First-principles data

- Al2Se3 (Pna21, no. 33): DFT-r2SCAN m_h* (harmonic average over directions) 0.400 m_e
- NaZrPO5 (C2/c, no. 15): DFT-PBEsol (remark: doubtful) m_h* (harmonic average over directions) 0.845 m_e
- fcc Ti: DFT-r2SCAN K_0 112 GPa [experiment: Ti (α (hcp), P63/mmc): bulk modulus 108.4 GPa (293 K)]
- Li2InICl2 (I-42m, no. 121): PET-MAD-S 1.6 (machine-learned potential) atomic volume 27 Å³ per atom